amorphous In-Zn oxide (In:Zn = 1:5), Zn atom (bonded to 4 O at 1.93 to 2.05 Å) (the 2nd highest in coupling of 3 such), defect-free, quenched sample 2 by r²SCAN with semicore states (remark: such values missed their lab check; a learned potential made the glass) → quadrupole coupling C_Q of ⁶⁷Zn 19.5 MHz
electron-attachment-induced cleavage of vapor-phase SnHF2 into neutral SnHF and the atomic fluorine anion by CCSD(T)//ωB97X-D3(BJ) (remark: not checked against measurements) → thermochemical threshold energy at 0 K 0.14 eV
bare TiN(100) vs. amorphous SiO2 (4.1 OH nm⁻²), initial uptake of MoOCl4 after the inhibitor acetic acid (100 Pa; a full layer wherever it stays), 10 Pa precursor partial pressure by transition-state theory on r²SCAN+rVV10 (no better than guessing on published processes) (remark: this method missed its lab check on sticking probabilities; first steps on ideal surfaces, not a film's selectivity; one patch of a glass that a learned potential made; the limits are for a further step that takes 1 s or no time; the slab has a lower form; this approach missed its lab check on selectivity; uptake on TiN(100) is rough) → lower limit of log10 of the uptake rate on TiN(100) over that on SiO2 (250 °C) 12.1, upper limit of log10 of the uptake rate on TiN(100) over that on SiO2 (250 °C) 19.4
InF3(01-12), reaction In* + 3 F* + 2 C2H6(g) → In vacancy + InF(C2H5)2(g) + 2 HF(g) at a top In atom (originally bonded to 6 F), 1.17 nm^2 surface supercell by rev-vdW-DF2//r²SCAN+rVV10 (remark: r2SCAN+rVV10 missed its lab check on which materials etch) → overall reaction energy per atom removed 5.58 eV